Calculated properties

Li<sub>3</sub>La<sub>2</sub>PuSe<sub>6</sub> (C2/m) by r2SCAN+rVV10 → formation energy -1.9 eV/atom
K<sub>2</sub>CuAsBr<sub>6</sub> (Fm-3m) by hybrid DFT (HSE06) → computed least direct gap 2.31 eV, computed band gap with spin-orbit coupling 0.90 eV
Sr<sub>3</sub>In<sub>2</sub>Si<sub>4</sub> (C2/m) by DFT (r2SCAN) (remark: metallic, and in good metals electrons carry most of the heat) → bulk over shear modulus 1.67, longitudinal sound speed 4.53 km/s, transverse sound speed 2.61 km/s, mean sound speed 2.90 km/s, Debye temperature 292 K, minimum lattice thermal conductivity 0.62 W/(m K)
C<sub>32</sub>H<sub>36</sub>Cl<sub>2</sub>N<sub>4</sub>O<sub>4</sub>Ru (P-1) by r2SCAN with spin–orbit coupling → valence spin splitting 0.00 meV, valence spin splitting coefficient α 0.00 eV Å, conduction spin splitting 0.00 meV, conduction spin splitting coefficient α 0.00 eV Å